First-principles data

Crystal & System & Functional & Remark & Position of the +2/0 charge transition level relative to the valence-band maximum of 4H-SiC [eV] & Thermodynamic charge-transition level ε(+2/0) below the conduction-band minimum of 4H-SiC [eV] & Thermodynamic transition level ε(+2/0) relative to the valence band maximum of amorphous SiO$_2$ [eV] & (+2/0) charge transition level below the CBM of amorphous SiO$_2$ [eV] \\
\hline
V_O near the SiO$_2$/4H-SiC(11$\bar{2}$0) interface & at a depth of 3.0 Å in amorphous SiO$_2$ from interface 2, 2-fold coordinated by Si & HSE & one site in one model; this method missed its lab check & 0.13 & 3.01 & 2.30 & 5.17 \\